DFT results

* Cd2Zn2Se3Te in Pmm2: PBE calculated bandgap energy 0.4 eV